Computed values

| compound | space group | functional | formation energy per atom [eV atom⁻¹] |
|---|---|---|---|
| Ti2NbRu3 | P4/mmm, No. 123 | PET-OMAD-S (machine-learned potential) | -0.56 |
| HfZrCSi | P4/mmm, No. 123 | MACE-MPA-0 (machine-learned potential) | -0.34 |